According to LDA on r²SCAN+rVV10 geometries, a freestanding HfO$_{2}$ membrane with (100) faces and 4 cation layers, derived from the polar oIII polymorph (Pca2_1) (polar axis along c, clean surfaces) (remark: not checked against measurements) has a surface energy σ (mean of both faces) of 1.88 J/m², a relative energy ΔE referenced to monoclinic P21/c bulk of 789.7 meV per cation, a total energy of the corresponding bulk phase relative to the bulk m-phase (P21/c) of 48.6 meV per cation and an abs. face-to-face vacuum-level offset of 0.00 eV.